DFT results

Crystal; Symmetry; Case; Theory; Remark; Result
amorphous 10:1:1 indium-gallium-zinc oxide; -; "O atom (bonded to 4 In; 2.94 Å from the defect) at an O vacancy with one H 3.1 Å away (charge -1; as H on metal; the missing O was bonded to 4 In; the metals nearest to the vacant site are In at 1.7 Å, In at 1.9 Å, In at 2.2 Å, In at 3.1 Å and In at 3.7 Å)"; r2SCAN; "not checked against measurements; a learned potential made the glass; it may ionize in a larger cell; metals trap two of the electrons, and in HSE06 such forms are almost never as stable as charge +1; without the cell's charged background, about 0.2 eV higher per unit of positive charge; with the core hole its sign may differ"; "O 1s binding energy shift in the initial-state approximation, relative to the O mean in the pristine film 0.24 eV; initial-state contribution to the O 1s binding energy shift, referenced to the same atom with no defect present 0.08 eV"
RhSi; P213, no. 198; B20 structure, uniaxial tension along [110]; r2SCAN; -; spacing of the Rh-Rh neighbours stretched most by the load at 13.8% strain in tension 3.437 angstrom
alpha-BeO; -; F_O–H_i, charge -2, atom: O with 3 Be at 1.57 to 1.58 Å, 3.7 Å from the defect; PBEsol ΔSCF on r²SCAN geometries; such values missed their lab check; O 1s binding energy shift with respect to the pristine bulk -2.06 eV
Rh(acac)3(a) + O(a) = Rh(acac)2(a) + CH3C(O)2CHC(CH3)O(a) on Rh(100); -; acac: acetylacetonate; r²SCAN+rVV10//rev-vdW-DF2; "the same calculation in rev-vdW-DF2 missed its lab check; the path may rise further; only an estimate, as no saddle converged"; activation barrier with respect to the separately adsorbed reactants 0.89 eV